{"compound": "h-BN", "system": "N–N complex (NB–NB), at the measured lattice, charge -1, spin 1/2, about C1 symmetry, nucleus: B with 3 N at 1.46 to 1.49 Å, 2.5 Å from the atom with the most spin", "method": "PBEsol on HSE06 geometries", "remark": "a lower, rearranged state exists", "isotropic ¹¹B hyperfine coupling a [MHz]": 10.8, "axial ¹¹B hyperfine coupling b (A∥ = a + 2b) [MHz]": 1.59, "quadrupole coupling eQVzz/h of ¹¹B [MHz]": 2.55, "net spin on the atom (in its Voronoi cell) [electrons]": 0.019}